MnTl₂Br₆ [Fm3̄m] by GAM → net magnetic moment 0.34 μB/atom
CuPd₂Zr [Pmmn] by DFT (PBEsol) → lowest optical phonon at the zone centre (negative if imaginary) 92.53 cm⁻¹